Within r2SCAN linear response, Monte Carlo, Ca₂CuO₂Br₂ (space group I4/mmm, #139) is found to have an AFM transition temperature T_N from linear-response Jij of 234 K.
Within r2SCAN linear response, Monte Carlo, CsFeO₂ (cesium iron oxide) (space group I4̄2d, #122) is found to have an AFM transition temperature T_N from linear-response Jij of 1071 K.
Within r2SCAN linear response, Monte Carlo, PbBiCuFe₂Se₆ (space group Cm, #8) is found to have an AFM transition temperature T_N from linear-response Jij of 607 K.
Within r2SCAN linear response, Monte Carlo, LaAc₃Fe₄O₁₂ (lanthanum actinium iron oxide) (space group Pm, #6) is found to have an AFM transition temperature T_N from linear-response Jij of 696 K.
Within r2SCAN linear response, Monte Carlo, CoOF (space group Pmn2₁, #31) (transition: Néel) is found to have an AFM transition temperature T_N from linear-response Jij of 744 K.
CoO2 (space group I-42d) was studied in r2SCAN linear response, Monte Carlo, where its AFM transition temperature T_N from linear-response Jij equals 1744 K.
VCl2 (space group Pmma) was studied in r2SCAN linear response, Monte Carlo, where its AFM transition temperature T_N from linear-response Jij equals 277 K. In experiments on VCl2 (P-3m1), the Néel temperature is 36 K.
Within r2SCAN linear response, Monte Carlo, K2Ca2CuO2(CO3)2 (space group Cmce) is found to have an AFM transition temperature T_N from linear-response Jij of 212 K.
orthorhombic YFeO3 (space group Pnma) (transition: Néel) was studied in r2SCAN linear response, Monte Carlo, where its AFM transition temperature T_N from linear-response Jij equals 609 K. In the lab, it shows a Néel temperature of 643 K (orthorhombic distorted perovskite, canted antiferromagnet, printed as Curie temperature).
Within PBE+U linear response, Monte Carlo, ZnCoSe2 (space group I-42d) (transition: Néel) is found to have an AFM transition temperature T_N from linear-response Jij of 150 K.
CsYCoS₃ (cesium yttrium cobalt sulfide) (space group Cmcm, #63) was studied in r2SCAN linear response, Monte Carlo, where its AFM transition temperature T_N from linear-response Jij equals 62 K.
BaFe₂PdO₅ (barium iron palladium oxide) (space group Pmma, #51) (transition: Néel) was studied in r2SCAN linear response, Monte Carlo, where its AFM transition temperature T_N from linear-response Jij equals 445 K.
MnCuP (manganese copper phosphide) (space group P4/nmm, #129) was studied in r2SCAN linear response, Monte Carlo, where its AFM transition temperature T_N from linear-response Jij equals 937 K.
FeF₄ (iron fluoride) (space group I4/mmm, #139) was studied in r2SCAN linear response, Monte Carlo, where its AFM transition temperature T_N from linear-response Jij equals 41 K.
Within r2SCAN linear response, Monte Carlo, FeTe (iron telluride) (space group Cmme, #67) is found to have an AFM transition temperature T_N from linear-response Jij of 789 K. Measurements on FeTe (phase not stated) find a Néel temperature of 67 K (slightly off-stoichiometric, coincident structural transition).
Within PBE+U linear response, Monte Carlo, CsCuF₃ (cesium copper fluoride) (space group I4/mcm, #140) (transition: Néel) is found to have an AFM transition temperature T_N from linear-response Jij of 70 K.
NiSe (nickel selenide) (space group P6₃/mmc, #194) was studied in r2SCAN linear response, Monte Carlo, where its AFM transition temperature T_N from linear-response Jij equals 590 K.
TiVO₃ (titanium vanadium oxide) (space group R3̄, #148) was studied in r2SCAN linear response, Monte Carlo, where its AFM transition temperature T_N from linear-response Jij equals 468 K.
Rb₂NiPdF₆ (rubidium nickel palladium fluoride) (space group P4/mmm, #123) (transition: Néel) was studied in r2SCAN+U linear response, Monte Carlo, where its AFM transition temperature T_N from linear-response Jij equals 433 K.
Within r2SCAN linear response, Monte Carlo, Ac₃BiFe₄O₁₂ (actinium bismuth iron oxide) (space group Pm, #6) is found to have an AFM transition temperature T_N from linear-response Jij of 685 K.
TlPdF₃ (thallium palladium fluoride) (space group Pm3̄m, #221) (transition: Néel) was studied in r2SCAN linear response, Monte Carlo, where its AFM transition temperature T_N from linear-response Jij equals 771 K.
Within r2SCAN+U linear response, Monte Carlo, Sr₂MnTcO₅ (strontium manganese technetium oxide) (space group Ima2, #46) (transition: Néel) is found to have an AFM transition temperature T_N from linear-response Jij of 574 K.
Within r2SCAN linear response, Monte Carlo, Mn₂OSe (space group P4̄m2, #115) (transition: Néel) is found to have an AFM transition temperature T_N from linear-response Jij of 549 K.
RbCoBr3 (space group R-3c) (transition: Néel) was studied in r2SCAN linear response, Monte Carlo, where its AFM transition temperature T_N from linear-response Jij equals 292 K. When RbCoBr3 (phase not stated) is measured, the Néel temperature is 36 K.